Simulation summary

Compound  Symmetry  Case  Theory  Remark  Density of states within about 0.2 eV of the Fermi level [states/eV per atom]
(1 0 0)-oriented Y5SiSe4 surface  I4/m  thickness t = 13.6 Å  HSE06  doubtful  0.419